Al_Ta in an amorphous-SiO2 stack between TaN(001) electrodes carrying 4.0×10¹⁴ additional O per cm², d = 2.1 Å from the electrode's outermost plane, interface 1, 5 N + 1 O coordination, 8.0×10¹³ cm^-2 by DFT-r2SCAN (remark: one site in one model; the defect moves or rebonds away from this site; includes another atom's leaving its site; another form of the defect shifts it differently; only its sign was checked against measurements) -> change in the barrier to electrons at the gate electrode (positive when the effective work function goes up) -1.29 eV
Ti vacancy in a stack of monoclinic HfO2(010) between TiN(001) electrodes with 7.5 more O per nm², depth in electrode 4.4 Å (from interface 1), coordination 6 N, sheet density 9.4×10¹³ cm⁻² by DFT-HSE06 (remark: one site in one model; only its sign was checked against measurements) -> change in the barrier to electrons at the gate electrode (positive when the effective work function goes up) 0.03 eV
Ti_Zr in an amorphous-ZrO2 stack between TiN(001) electrodes carrying 5.2×10¹⁴ additional O per cm², d = 2.3 Å from the electrode's outermost plane, interface 1, 1 N + 6 O coordination, 8.6×10¹³ cm^-2 by DFT-r2SCAN (remark: one site in one model; includes a wider rearrangement of the stack; only its sign was checked against measurements) -> change in the barrier to electrons at the gate electrode (positive when the effective work function goes up) 0.03 eV